{"compound": "Ga2O4V", "space_group": "P4_122", "method": "r2SCAN+U+rVV10", "shear modulus [GPa]": 83, "Young's modulus [GPa]": 219}
{"compound": "AlAsSZn", "space_group": "R3m", "method": "DFT (r2SCAN)", "shear modulus [GPa]": 40, "Young's modulus [GPa]": 102}